Computed values

* intermetallic TiPd4Au (No. 67): r²SCAN Ti 3d partial density of states at the Fermi level per eV per Ti atom 1.17, Pd 4d partial density of states at the Fermi level per eV per Pd atom 0.41, Au 5d partial density of states at the Fermi level per eV per Au atom 0.16
* intermetallic MoCoZn (No. 107): r²SCAN Mo 4d partial density of states at the Fermi level per eV per Mo atom 0.59, Co 3d partial density of states at the Fermi level per eV per Co atom 0.39, Zn 3d partial density of states at the Fermi level per eV per Zn atom 0.018
* CaAu4In2Al (R-3m): r²SCAN Ca 3d partial density of states at the Fermi level per eV per Ca atom 0.35, Au 5d partial density of states at the Fermi level per eV per Au atom 0.067, In 5s partial density of states at the Fermi level per eV per In atom 0.092, In 5p partial density of states at the Fermi level per eV per In atom 0.39, Al 3p partial density of states at the Fermi level per eV per Al atom 0.27
* Cu2As2Se5 (No. 12): r²SCAN+rVV10 Cu 3d partial density of states at the Fermi level per eV per Cu atom 0.32, As 4s partial density of states at the Fermi level per eV per As atom 0.008, As 4p partial density of states at the Fermi level per eV per As atom 0.063, Se 4p partial density of states at the Fermi level per eV per Se atom 0.43
* CrSnSe4 (chromium tin selenide) (No. 12): r²SCAN+rVV10 Cr 3d partial density of states at the Fermi level per eV per Cr atom 0.35, Sn 5s partial density of states at the Fermi level per eV per Sn atom 0.007, Sn 5p partial density of states at the Fermi level per eV per Sn atom 0.053, Se 4p partial density of states at the Fermi level per eV per Se atom 0.65
* AgAuTe (C2/m): r²SCAN+rVV10 Ag 4d partial density of states at the Fermi level per eV per Ag atom 0.030, Au 5d partial density of states at the Fermi level per eV per Au atom 0.034, Te 5s partial density of states at the Fermi level per eV per Te atom 0.003, Te 5p partial density of states at the Fermi level per eV per Te atom 0.19
* Ba3SrAm2Ir2O12 (No. 81): r²SCAN Ba 5d partial density of states at the Fermi level per eV per Ba atom 0.032, Sr 4d partial density of states at the Fermi level per eV per Sr atom 0.025, Am 6d partial density of states at the Fermi level per eV per Am atom 0.039, Am 5f partial density of states at the Fermi level per eV per Am atom 0.79, Ir 5d partial density of states at the Fermi level per eV per Ir atom 1.03, O 2p partial density of states at the Fermi level per eV per O atom 0.14
* YMn6GaGe5 (yttrium manganese gallium germanide) (No. 187): r²SCAN Y 4d partial density of states at the Fermi level per eV per Y atom 0.57, Mn 3d partial density of states at the Fermi level per eV per Mn atom 0.75, Ga 4s partial density of states at the Fermi level per eV per Ga atom 0.043, Ga 4p partial density of states at the Fermi level per eV per Ga atom 0.17, Ge 4s partial density of states at the Fermi level per eV per Ge atom 0.027, Ge 4p partial density of states at the Fermi level per eV per Ge atom 0.25
* Ta5Ru6Sb (tantalum ruthenium antimonide) (No. 71): r²SCAN Ta 5d partial density of states at the Fermi level per eV per Ta atom 0.69, Ru 4d partial density of states at the Fermi level per eV per Ru atom 0.51, Sb 5s partial density of states at the Fermi level per eV per Sb atom 0.056, Sb 5p partial density of states at the Fermi level per eV per Sb atom 0.11
* intermetallic TiV3W2 (No. 164): r²SCAN Ti 3d partial density of states at the Fermi level per eV per Ti atom 0.35, V 3d partial density of states at the Fermi level per eV per V atom 0.64, W 5d partial density of states at the Fermi level per eV per W atom 0.25
* Sc4Ir2Cu (R-3m): r²SCAN Sc 3d partial density of states at the Fermi level per eV per Sc atom 0.65, Ir 5d partial density of states at the Fermi level per eV per Ir atom 0.13, Cu 3d partial density of states at the Fermi level per eV per Cu atom 0.095
* SrRu2Si2 (strontium ruthenium silicide) (No. 70): r²SCAN Sr 4d partial density of states at the Fermi level per eV per Sr atom 0.12, Ru 4d partial density of states at the Fermi level per eV per Ru atom 0.28, Si 3p partial density of states at the Fermi level per eV per Si atom 0.13
* Ba6Ag16N (barium silver nitride) (No. 229): r²SCAN Ba 5d partial density of states at the Fermi level per eV per Ba atom 0.37, Ag 4d partial density of states at the Fermi level per eV per Ag atom 0.029, N 2p partial density of states at the Fermi level per eV per N atom 0.11
* Mn7Sn(PO4)12 (P1): r²SCAN+U Mn 3d partial density of states at the Fermi level per eV per Mn atom 0.13, Sn 5s partial density of states at the Fermi level per eV per Sn atom 0.003, Sn 5p partial density of states at the Fermi level per eV per Sn atom 0.005, P 3p partial density of states at the Fermi level per eV per P atom 0.003, O 2p partial density of states at the Fermi level per eV per O atom 0.40
* intermetallic TmAu2 (No. 139): r²SCAN Tm 5d partial density of states at the Fermi level per eV per Tm atom 0.48, Au 5d partial density of states at the Fermi level per eV per Au atom 0.031
* ScSe (scandium selenide) (No. 187): r²SCAN Sc 3d partial density of states at the Fermi level per eV per Sc atom 0.49, Se 4p partial density of states at the Fermi level per eV per Se atom 0.019
* VSbSe (No. 12): r²SCAN+rVV10 V 3d partial density of states at the Fermi level per eV per V atom 0.83, Sb 5s partial density of states at the Fermi level per eV per Sb atom 0.006, Sb 5p partial density of states at the Fermi level per eV per Sb atom 0.21, Se 4p partial density of states at the Fermi level per eV per Se atom 0.071
* Sc2WB6 (scandium tungsten boride) (No. 191): r²SCAN Sc 3d partial density of states at the Fermi level per eV per Sc atom 0.18, W 5d partial density of states at the Fermi level per eV per W atom 0.34, B 2p partial density of states at the Fermi level per eV per B atom 0.038
* Mn3Fe4 (I4/mmm): r²SCAN Mn 3d partial density of states at the Fermi level per eV per Mn atom 0.43, Fe 3d partial density of states at the Fermi level per eV per Fe atom 0.74
* Sc6P3SeS2 (No. 12): r²SCAN Sc 3d partial density of states at the Fermi level per eV per Sc atom 0.62, P 3p partial density of states at the Fermi level per eV per P atom 0.058, Se 4p partial density of states at the Fermi level per eV per Se atom 0.073, S 3p partial density of states at the Fermi level per eV per S atom 0.063
* Pd6Au5S (palladium gold sulfide) (No. 71): r²SCAN Pd 4d partial density of states at the Fermi level per eV per Pd atom 0.39, Au 5d partial density of states at the Fermi level per eV per Au atom 0.10, S 3p partial density of states at the Fermi level per eV per S atom 0.67
* Rh2ZrSn (Pmmn): r²SCAN Rh 4d partial density of states at the Fermi level per eV per Rh atom 0.52, Zr 4d partial density of states at the Fermi level per eV per Zr atom 0.46, Sn 5s partial density of states at the Fermi level per eV per Sn atom 0.027, Sn 5p partial density of states at the Fermi level per eV per Sn atom 0.32
* Pd6Zn5Sb (palladium zinc antimonide) (No. 65): r²SCAN Pd 4d partial density of states at the Fermi level per eV per Pd atom 0.27, Zn 3d partial density of states at the Fermi level per eV per Zn atom 0.007, Sb 5s partial density of states at the Fermi level per eV per Sb atom 0.081, Sb 5p partial density of states at the Fermi level per eV per Sb atom 0.67
* Hf4ZnC3 (hafnium zinc carbide) (No. 194): r²SCAN Hf 5d partial density of states at the Fermi level per eV per Hf atom 0.30, Zn 3d partial density of states at the Fermi level per eV per Zn atom 0.012, C 2p partial density of states at the Fermi level per eV per C atom 0.058